Crystal, System, Theory, Average Ge–Ge bond distance to the substrate before the kick [Å]
Ge(100)-2×1 fully covered by Cl-Ge-Ge-Cl dimers, "recoil ejection of Ge from the surface, Ge kicked along the outward surface normal, bonded by 4 Ge-Ge bonds, 3.28 Å beneath the topmost atom, 1.28 nm² supercell, T = 0 K", r2SCAN, 2.46